Computed values

Formula & Symmetry & Functional & Remark & Heat of formation [eV per atom] \\
\hline
monoclinic Al$_8$P$_7$Sb & Cm & rSCAN & doubtful: it includes the strain energy of another functional's geometry & -0.67 \\